gaseous Zn(NMe2)2 | PBE0-D3(BJ) | electric dipole moment: 0.02 D | ε_HOMO: -5.71 eV | calculated E_gap (HOMO-LUMO): 5.30 eV | zero-point vibrational energy: 426.5 kJ/mol | standard entropy S° at 298 K: 416 J/(mol K) | wavenumber of the strongest IR-active mode in the harmonic approximation: 2952 cm-1